{"formula": "cubic BiInPt", "sg": "F-43m", "xc": "DFT (r2SCAN)", "Im ε_inter at ħω = 3 eV": 12, "Im ε_inter at ħω = 5 eV": 10}